According to DD-r²SCANH, layered LiCoO2 [R-3m] has an energy by which the lowest direct gap exceeds the band gap with the DD-r2SCANH functional of 0.08 eV.